rSCAN gives a neutral P-on-As antisite in Sr3Ca3As4P2 (P-62m) (36-atom cell) a calculated widest band gap in the vicinity of the Fermi level of 0.428 eV and a calculated HOMO-LUMO energy gap ΔEHL of 0.428 eV.
PBEsol gives substitutional aluminum on the zinc site (Al_Zn) (next to 1 Ni, 7 Rh and 6 Zn) in Rh2NiZn3 (P-3m1) (1 out of 18) an electronic DOS in a window of about ±0.4 eV centered on the Fermi energy of 0.461 states/eV per atom.
r2SCAN gives a neutral vacant germanium site (Va_Ge) in CaIr2Ge2 (I4/mmm) (pure-element reservoirs, 25-atom supercell) a defect formation enthalpy ΔHf of 3.18 eV.
r2SCAN predicts that a neutral Zn-on-Ge antisite in Ag2ZnGeTe4 (I-42m) (32-atom cell) has a mean radial displacement of the defect's first coordination shell (positive outward) of -0.003 angstrom and a maximum host-atom displacement Δr_max of 0.138 angstrom.
HSE06 gives the (100) surface of MgPb2S3 (Immm) (7.9 Å film) a calculated energy band gap of 2.34 eV.
HSE06 gives ordered Cs0.2Rb0.8Br (010) (Immm) (10.4 Å thick film) a calculated Eg^dir of 5.315 eV.
r2SCAN predicts that Hf3NbAl2C2 (11-20) (P3m1) (8.0 Å thick film) has a work function of 3.19 eV.
r²SCAN+SOC predicts that the (100) surface of SrZnO2 (Pnma) (14.5 Å film) has a VBM depth below vacuum of 5.19 eV.
LDA predicts that the (10-10) surface of MgZrSb2 (P-3m1) (10.6 Å film) (remark: doubtful: it includes the strain energy of another functional's geometry) has a surface energy per unit area of 0.98 J/m².
r²SCAN+D3(BJ) predicts that substitutional boron on the carbon site (B_C) in LiScC2O6 (R-3) (1 out of 8) has an energy of substitution of -0.53 eV.
MACE-MPA-0 (machine-learned potential) predicts that Ca3Y3P3Te2S (Cm) has a Hill shear modulus of 38.20 GPa, a Hill-averaged Young's modulus of 92.86 GPa, a maximum zone-centre vibrational frequency of the computational cell of 255.2 cm-1, a mixing enthalpy with respect to R3m CaYPTe and R3m CaYPS of 22.62 meV per atom, a ν_VRH of 0.215 and a polycrystalline longitudinal sound velocity of 5.086 km s⁻¹.
HSE12s predicts that Co2Ag3Cu (11-20) (P3m1) (8.1 Å thick film) (remark: doubtful: the cells may be in different spin or electronic states, so their differences needn't come from the stated change) has an electronic DOS in a window of about ±0.2 eV centered on the Fermi energy of 0.231 states/eV per atom, a spin polarisation near the Fermi level of -5.03 % and a largest local magnetic moment (spin contribution) of 2.568 μ_B.